First-principles data

Formula  Symmetry  Case  Method  Remark  Result
SiC  P63mc  threading edge (a-type) dislocation, 4H polytype, Burgers vector 1/3⟨11-20⟩, line along [0001], glide plane (1-100), lowest core structure found, dipole array with cores 11 Å apart  HSE06 on r2SCAN geometries  not checked against measurements  line energy (core and elastic parts, mean of two unlike cores) 2.641 eV/Å
boron phosphide (BP)  No. 216  vacancy-type Frank partial dislocation, Burgers vector 1/3⟨111⟩, line along ⟨110⟩, fault plane (111), core structure: 5/7 ring, with every atom fourfold, dipole array with cores 13 Å apart  HSE06 on r2SCAN geometries  not checked against measurements; the cell has little or no gap, so it may not be converged; an electronic state is unsure  line energy (core, elastic and stacking fault parts, mean of the B and P cores) 2.323 eV/Å
silicon (Si)  No. 227  60° perfect dislocation, Burgers vector 1/2⟨110⟩, line along ⟨110⟩, glide plane (111), core structure: glide set, with a 5/7 ring and its core atoms paired along the line, dipole array with cores 18 Å apart  HSE06 on r2SCAN geometries  not checked against measurements  line energy (core and elastic parts) 1.093 eV/Å
GaAs  F-43m  90° Shockley partial, Burgers vector 1/6⟨112⟩, line along ⟨110⟩, glide plane (111), core structure: glide set, with the single-period reconstruction, dipole array with cores 20 Å apart  dielectric-dependent r2SCAN hybrid on r2SCAN geometries  not checked against measurements; the cell has little or no gap, so it may not be converged; an electronic state is unsure  line energy (core, elastic and stacking fault parts, mean of the As and Ga cores) 0.628 eV/Å